First-principles data

compound; space group; functional; ratio of the density of states at the Fermi level to its mean on the fuller side; mean density of states on the fuller side [per eV per atom]
NaPb3; Pm-3m, no. 221; DFT (r2SCAN); 1.29; 0.48
LiMg2Pt; Fm-3m, no. 225; DFT (r2SCAN); 1.14; 0.31
Li2PtGa; F-43m, no. 216; DFT (r2SCAN); 1.15; 0.29